Computed values

With r2SCAN meta-GGA, we obtain for Zr8C2N3 (C2/m) a formation enthalpy of -1.21 eV per atom.

With r2SCAN+rVV10, we obtain for MnCo8 (I4/mmm) a formation enthalpy of -0.01 eV per atom.